Simulation summary

Crystal & System & Theory & Remark & Mean Bader charge before the modification (lifted surface O bonded to 3 H of the added atoms) [e] & Mean Bader charge after the modification (lifted surface O bonded to 3 H of the added atoms) [e] \\
\hline
TiO$_{2}$-terminated tetragonal SrTiO$_{3}$(001), initially clean, with 9.9 HF nm⁻² adsorbed & 1.21 nm² supercell & r2SCAN+rVV10 & a rebuilt layer, which a real surface needn't reach & -1.25 & -1.24 \\